First-principles data

DFT-HSE06 run on NiMnN (P21212, No. 18), 2/2 superlattice (remark: doubtful) finished: maximum local spin moment = 3.236 Bohr magnetons